1. quaternary Heusler VFeCoSi, same cell size and shape as VFeCoGa: PBEsol+DMFT largest long-lived d-shell local moment in the paramagnetic state 0.741 Bohr magnetons, largest instantaneous d-shell magnetic moment 1.806 Bohr magnetons
2. Sr$_2$Li$_2$CoO$_2$S$_2$ (space group I4/mmm, #139): PBEsol+DMFT largest long-lived d-shell local moment in the paramagnetic state 2.804 Bohr magnetons, largest instantaneous d-shell magnetic moment 2.850 Bohr magnetons
3. PtPd (space group P$\bar{6}$m2, #187): PBEsol+DMFT largest long-lived d-shell local moment in the paramagnetic state 0.115 Bohr magnetons, largest instantaneous d-shell magnetic moment 0.751 Bohr magnetons, ratio of the quasiparticle effective mass to the band mass 1.110
4. MnAl$_2$ (space group P4/mmm, #123): PBEsol+DMFT largest long-lived d-shell local moment in the paramagnetic state 1.303 Bohr magnetons, largest instantaneous d-shell magnetic moment 2.276 Bohr magnetons, ratio of the quasiparticle effective mass to the band mass 2.860
5. TiCuZn (space group P4mm, #99): PBEsol+DMFT largest long-lived d-shell local moment in the paramagnetic state 0.439 Bohr magnetons, largest instantaneous d-shell magnetic moment 1.746 Bohr magnetons, ratio of the quasiparticle effective mass to the band mass 1.341
6. CuO (space group P4$_2$/mmc, #131), under biaxial strain of +3% in the (100) plane: PBEsol+DMFT largest long-lived d-shell local moment in the paramagnetic state 0.861 Bohr magnetons, largest instantaneous d-shell magnetic moment 0.952 Bohr magnetons
7. VWSe3Te (space group P3m1), on the lattice of NbWSe3Te: PBEsol+DMFT largest long-lived d-shell local moment in the paramagnetic state 0.695 Bohr magnetons, largest instantaneous d-shell magnetic moment 1.951 Bohr magnetons, ratio of the quasiparticle effective mass to the band mass 1.675
8. Mo$_2$Si (space group I4/mcm, #140): PBEsol+DMFT largest long-lived d-shell local moment in the paramagnetic state 0.115 Bohr magnetons, largest instantaneous d-shell magnetic moment 1.762 Bohr magnetons, ratio of the quasiparticle effective mass to the band mass 1.117
9. karelianite (V$_2$O$_3$), uniaxial strain ε = +2.4% along [0001]: PBEsol+DMFT largest long-lived d-shell local moment in the paramagnetic state 1.555 Bohr magnetons, largest instantaneous d-shell magnetic moment 2.042 Bohr magnetons, ratio of the quasiparticle effective mass to the band mass 4.557
10. HfFe$_5$ (space group F$\bar{4}$3m, #216), uniaxial strain ε = +1.2% along [110]: PBEsol+DMFT largest long-lived d-shell local moment in the paramagnetic state 2.514 Bohr magnetons, largest instantaneous d-shell magnetic moment 2.756 Bohr magnetons
11. Ru$_2$FePd$_5$ (space group I4/mmm, #139): PBEsol+DMFT (remark: not the ground state) largest long-lived d-shell local moment in the paramagnetic state 2.893 Bohr magnetons, largest instantaneous d-shell magnetic moment 3.014 Bohr magnetons
12. Fe$_6$ZnGe (space group P4/mmm, #123), under biaxial strain of +0.8% in the (001) plane: PBEsol+DMFT largest long-lived d-shell local moment in the paramagnetic state 1.928 Bohr magnetons, largest instantaneous d-shell magnetic moment 2.385 Bohr magnetons
13. MoSi5C6 (space group P3m1): PBEsol+DMFT largest long-lived d-shell local moment in the paramagnetic state 0.160 Bohr magnetons, largest instantaneous d-shell magnetic moment 1.751 Bohr magnetons, ratio of the quasiparticle effective mass to the band mass 1.127
14. CaTiN2 (space group I-42d), on the lattice of CaSnN2: PBEsol+DMFT largest long-lived d-shell local moment in the paramagnetic state 0.026 Bohr magnetons, largest instantaneous d-shell magnetic moment 1.373 Bohr magnetons
15. Pd$_2$GeSi (space group Fm$\bar{3}$m, #225): PBEsol+DMFT largest long-lived d-shell local moment in the paramagnetic state 0.011 Bohr magnetons, largest instantaneous d-shell magnetic moment 0.751 Bohr magnetons, ratio of the quasiparticle effective mass to the band mass 1.013
16. SrCu3O4 (space group Cmmm), -1.5% uniaxial strain along [010], other dimensions held: PBEsol+DMFT largest long-lived d-shell local moment in the paramagnetic state 0.463 Bohr magnetons, largest instantaneous d-shell magnetic moment 0.909 Bohr magnetons, ratio of the quasiparticle effective mass to the band mass 3.393
17. MgRh$_2$Al (space group P4/mmm, #123): PBEsol+DMFT largest long-lived d-shell local moment in the paramagnetic state 0.033 Bohr magnetons, largest instantaneous d-shell magnetic moment 1.064 Bohr magnetons, ratio of the quasiparticle effective mass to the band mass 1.092
18. MoGaO4 (space group Cmmm): PBEsol+DMFT largest long-lived d-shell local moment in the paramagnetic state 0.219 Bohr magnetons, largest instantaneous d-shell magnetic moment 1.592 Bohr magnetons, ratio of the quasiparticle effective mass to the band mass 1.207
19. FeCN$_2$ (space group P$\bar{6}$m2, #187): PBEsol+DMFT largest long-lived d-shell local moment in the paramagnetic state 3.692 Bohr magnetons, largest instantaneous d-shell magnetic moment 3.740 Bohr magnetons
20. TiMnSn$_2$O$_8$ (space group Immm, #71): PBEsol+DMFT largest long-lived d-shell local moment in the paramagnetic state 3.008 Bohr magnetons, largest instantaneous d-shell magnetic moment 3.200 Bohr magnetons
21. NiWO$_4$ (space group P2/c, #13), under biaxial strain of +1.5% in the (010) plane, other dimensions fixed: PBEsol+DMFT (remark: not the ground state) largest long-lived d-shell local moment in the paramagnetic state 1.866 Bohr magnetons, largest instantaneous d-shell magnetic moment 1.906 Bohr magnetons
22. B2 CoAl, strained +1.5% in shear between [001] and [110]: PBEsol+DMFT largest long-lived d-shell local moment in the paramagnetic state 0.144 Bohr magnetons, largest instantaneous d-shell magnetic moment 1.314 Bohr magnetons, ratio of the quasiparticle effective mass to the band mass 1.381
23. Ti$_2$InAl (space group P4/mmm, #123): PBEsol+DMFT largest long-lived d-shell local moment in the paramagnetic state 0.310 Bohr magnetons, largest instantaneous d-shell magnetic moment 1.666 Bohr magnetons, ratio of the quasiparticle effective mass to the band mass 1.334
24. VFeIrPt (space group Pmmm, #47): PBEsol+DMFT largest long-lived d-shell local moment in the paramagnetic state 0.893 Bohr magnetons, largest instantaneous d-shell magnetic moment 2.035 Bohr magnetons, ratio of the quasiparticle effective mass to the band mass 1.747